DFT results

When WS2 (space group P63/mmc) (-2.4% (0001) biaxial strain) is calculated with PBE+D3(BJ), the strain normal to the (0001) plane is 0.810 %.

We ran r2SCAN on TaW5CN5 (space group P3m1) and found that its density is 15.26 g/cm³, its mean distance to the nearest neighbour is 2.109 Å, its lattice constant a is 3.208 Å, its lattice constant c is 14.43 Å and its mean distance from the W site to its 6 nearest neighbours is 2.225 Å.

We ran PBEsol on Ti2NbCN2 (space group Amm2) (-1% (100) biaxial strain) and found that its computed band gap is 0.00 eV.

When VSiC2 (space group P3m1) (lattice fixed to that of NbSiC2) is calculated with r2SCAN, the magnetic moment is 0.25 μB/atom.

We ran PBEsol on ordered Ge0.5Si0.5O2 (space group Cmmm) (under +1.12% shear between [001] and [100]) (remark: without LO-TO splitting) and found that its highest zone-center phonon is 871 cm-1.

When ordered In0.5Ga0.5P0.5As0.5 (space group P3m1) (-2.4% (0001) biaxial strain, out-of-plane dimension fixed) is calculated with PW91, the computed band gap is 0.00 eV.

We ran PET-OMat-S (machine-learned potential) on In2Ga4Sb3As3 (space group P3m1) and found that its shear modulus (Hill average) is 26.73 GPa, its Young's modulus (Hill average) is 67.33 GPa, its elastic constant C11 is 84.04 GPa, its elastic constant C12 is 31.26 GPa, its elastic constant C13 is 22.66 GPa and its elastic constant C33 is 98.53 GPa.

We ran PBE on BeZnO2 (space group P3m1) (-1% [1-100] uniaxial strain) and found that its mean transverse strain is 0.290 %.